Calculated properties

## monoclinic Ta-Fe-Ni-Rh compound Ta₂Fe₇NiRh₂ (space group Pm, no. 6), two solute atoms far from each other
HSE12s results
electronic density of states near the Fermi level (within about 0.4 eV): 0.389 states/eV per atom
degree of spin polarisation around EF: -41.53 %
total magnetization of the cell: 43.66 μB
largest local magnetic moment (spin contribution): 3.256 μB

## orthorhombic IrRuPtNiSi₄ (space group Ima2, no. 46)
N12 results
electronic density of states near the Fermi level (within about 0.4 eV): 0.353 states/eV per atom
enthalpy of mixing ΔH_mix from the Amm2 end members Ir₂PtNiSi₄ and Ru₂PtNiSi₄: -7.922 meV per atom

## TaPt12Al3 (space group P4/mmm), neutral B interstitial, 32-atom cell
TM results
electronic density of states near the Fermi level (within about 0.4 eV): 0.333 states/eV per atom

## tetragonal Y-Rh-Pt compound Y₄Rh₃Pt (space group P4/mmm, no. 123), neutral rhodium monovacancy (V_{Rh}) (site 3 of 3), periodic cell with 32 atoms
r²SCAN+SOC results
electronic density of states near the Fermi level (within about 0.4 eV): 0.479 states/eV per atom

## Sc4C2SSe (space group P-6m2)
PBEsol results
electronic density of states near the Fermi level (within about 0.4 eV): 0.114 states/eV per atom

## rhombohedral Co-Pt-Al compound CoPt₂Al₄ (space group R3̄m, no. 166), neutral aluminum on the platinum site (Al_{Pt}), periodic cell with 28 atoms
r2SCAN results
electronic density of states near the Fermi level (within about 0.4 eV): 0.323 states/eV per atom

## BaPd2Bi3 (space group R-3m), neutral N interstitial, 24-atom cell
LDA results
electronic density of states near the Fermi level (within about 0.4 eV): 0.476 states/eV per atom

## hexagonal Hf-Zn-Ga compound Hf₆ZnGa₂ (space group P6̄2m, no. 189)
mBEEF results
electronic density of states near the Fermi level (within about 0.4 eV): 0.938 states/eV per atom

## tetragonal uranium iridium silicide UIrSi₃ (space group I4mm, no. 107)
HSE06 results
electronic density of states near the Fermi level (within about 0.4 eV): 0.337 states/eV per atom
degree of spin polarisation around EF: 20.48 %
largest local magnetic moment (spin contribution): 2.151 μB

## rhombohedral Sc-Pt-Al compound Sc₂Pt₃Al (space group R3̄m, no. 166), hafnium substituting for scandium (Hf_{Sc}), 25% Hf doping
PBEsol results
electronic density of states near the Fermi level (within about 0.4 eV): 0.602 states/eV per atom

## tetragonal lanthanum palladium phosphide LaPd₄P₂ (space group P4₂/mnm, no. 136), arsenic substituting for phosphorus (As_{P}), site fraction 1/8
HSE06 results
electronic density of states near the Fermi level (within about 0.4 eV): 0.416 states/eV per atom

## trigonal Zr-Pd-Sn compound Zr₆PdSn₂ (space group P31m, no. 157), bismuth substituting for tin (Bi_{Sn}), site fraction 1/6
PBEsol results
electronic density of states near the Fermi level (within about 0.4 eV): 0.963 states/eV per atom

## trigonal ordered Ta₀.₂₅Nb₀.₇₅Co₂ (space group P3m1, no. 156), neutral cobalt on the niobium site (Co_{Nb}) (next to 12 Co and 4 Nb), periodic cell with 36 atoms
PBEsol results
electronic density of states near the Fermi level (within about 0.4 eV): 1.401 states/eV per atom
degree of spin polarisation around EF: -11.73 %
total magnetization of the cell: 12.36 μB
largest local magnetic moment (spin contribution): 1.076 μB

## TaIr (space group Pmma)
optB86b-vdW results
electronic density of states near the Fermi level (within about 0.4 eV): 0.782 states/eV per atom

## Ca2TiPd3Sb4 (space group P-4m2)
PBEsol results
electronic density of states near the Fermi level (within about 0.4 eV): 0.487 states/eV per atom
degree of spin polarisation around EF: 6.68 %
largest local magnetic moment (spin contribution): 0.210 μB

## tetragonal Ta-Ir-Al compound TaIr₅Al₄ (space group P4/mmm, no. 123)
PBEsol results
electronic density of states near the Fermi level (within about 0.4 eV): 0.215 states/eV per atom

## HfMnIr2 (space group Fm-3m), neutral Hf vacancy, 32-atom cell
PBEsol results
electronic density of states near the Fermi level (within about 0.4 eV): 0.533 states/eV per atom
degree of spin polarisation around EF: 59.92 %
total magnetization of the cell: 37.02 μB
largest local magnetic moment (spin contribution): 3.860 μB

## trigonal Mg-In-Ga compound Mg₇In₂Ga (space group P3m1, no. 156), neutral gallium monovacancy (V_{Ga}), periodic cell with 70 atoms
AM05 results
electronic density of states near the Fermi level (within about 0.4 eV): 0.367 states/eV per atom

## tetragonal cobalt telluride CoTe (space group P4/nmm, no. 129)
r²SCAN+rVV10 results
electronic density of states near the Fermi level (within about 0.4 eV): 0.833 states/eV per atom

## B20 NiSi, zinc substituting for silicon (Zn_{Si}), site fraction 1/16
HSE06 results
remark: doubtful: the average over energy may be far from the value at the Fermi level itself, and can even change the other way
electronic density of states near the Fermi level (within about 0.4 eV): 0.219 states/eV per atom

## rhombohedral InGa₃As₃Sb (space group R3m, no. 160), silicon substituting for gallium (Si_{Ga}) (site 1 of 3), site fraction 1/12
BEEF-vdW results
electronic density of states near the Fermi level (within about 0.4 eV): 0.155 states/eV per atom

## TaMo3Ge7Si (space group Pm)
PBEsol results
electronic density of states near the Fermi level (within about 0.4 eV): 0.238 states/eV per atom

## rutile RuO₂, phosphorus substituting for ruthenium (P_{Ru}), site fraction 1/8
BLYP results
electronic density of states near the Fermi level (within about 0.4 eV): 0.652 states/eV per atom

## monoclinic titanium chromium tantalum carbide Ti₂CrTa₃C₆ (space group C2/m, no. 12), neutral tantalum monovacancy (V_{Ta}) (site 1 of 2), periodic cell with 24 atoms
HSE06 results
electronic density of states near the Fermi level (within about 0.4 eV): 0.193 states/eV per atom
degree of spin polarisation around EF: 24.02 %
total magnetization of the cell: 3.692 μB
largest local magnetic moment (spin contribution): 2.068 μB